(100)-oriented TiVO4 surface (P-42_1m, No. 113), 6.8 Å film by PBEsol → largest spin moment on one atom 1.143 μB